Computed values

compound	symmetry	case	functional	remark	²⁷Al isotropic hyperfine coupling constant [MHz]	axial part b of the aluminum-27 hyperfine interaction (A∥ = A_iso + 2b) [MHz]
α-aluminum oxide	R-3c	C-for-Al substitution, charge 0, spin 1/2, about C3 symmetry, nucleus: Al with 6 O at 1.83 to 1.97 Å, 2.95 Å from the atom with the most spin, mean of 3 alike	r2SCAN on HSE06 geometries	the isotropic part lacks core polarization	6.18	0.96
aluminum nitride	-	Al-on-N antisite, charge +1, spin 3/2, about C3v symmetry, nucleus: Al with 3 N at 1.85 to 1.86 Å and 1 Al at 2.37 Å, 2.37 Å from the atom with the most spin, mean of 3 alike	r2SCAN on HSE06 geometries	the isotropic part lacks core polarization	71.1	9.27